Task: estimate the HSE06 ΔSCF on r²SCAN+rVV10 geometries result for a surface Ga atom (bonded to H and 3 O; 0.2 Å above the adsorbate-free surface's top heavy atom) beside reacted SiH3(NiPr2) (split into C6H16NSi (on Ga and O) and H (on Ga)) on bare β-Ga2O3(010) (coverage 0.73 per nm²) (remark: its lab check passed, but had no case like this; the surface is metastable, as it has a lower form; other products may be lower).
Answer: Ga 2p3/2 chemical shift referenced to the substrate's own Ga 2p3/2 line -0.24 eV

Q: What does r²SCAN ΔSCF on r²SCAN+rVV10 geometries give for a surface Ga atom (bonded to 3 O, and to N of the adsorbate; 1.3 Å below the adsorbate-free surface's top heavy atom) beside the adsorbed product of the step O-Sn(iPr)(NMe2)2* + H2O → O-Sn(iPr)(NMe2)(OH)* + HNMe2 (earlier: Sn(iPr)(NMe2)3 binds at O-H and loses NMe2 as HNMe2) on am-InGaZnO₄ with a surface OH concentration of 6.9 per nm² (areal coverage of 0.86 per square nanometer) (remark: its lab check passed, but had no case like this; one small patch, and a learned potential made the glass; the surface is metastable, as it has a lower form; the product may have lower forms)?
A: The Ga 2p3/2 chemical shift referenced to the substrate's own Ga 2p3/2 line is 0.43 eV, the Ga 2p3/2 core-level shift excluding final-state screening, relative to the same line of the substrate is 0.25 eV and the Ga 2p3/2 XPS shift due to final-state effects, measured from the substrate's own peak is 0.18 eV.